Simulation summary

[ωB97M-V//ωB97X-D3(BJ)] the gas-phase dissociation Zr(CF3)Cl3⁺ (rearranged) → ZrCl3⁺ + CF3 (remark: not checked against measurements): dissociation energy at 0 K = 1.05 eV
[ωB97M-V//ωB97X-D3(BJ)] dissociation of gaseous GaHF⁺ into GaH and F⁺ (remark: not checked against measurements): dissociation energy at 0 K = 13.47 eV
[ωB97M-V//ωB97X-D3(BJ)] the gas-phase dissociation IrCp(NH3)⁺ → Ir(NH3)⁺ + Cp (remark: not checked against measurements): dissociation energy at 0 K = 4.59 eV
[ωB97M-V//ωB97X-D3(BJ)] the gas-phase dissociation GeCl2⁺ → GeCl⁺ + Cl (remark: not checked against measurements): dissociation energy at 0 K = 1.25 eV